First-principles data

Calculations on tetragonal ScAgSe₂ in P4̄2₁m with r2SCAN (remark: without LO-TO splitting) yield a highest Γ-point phonon frequency of 230 1/cm.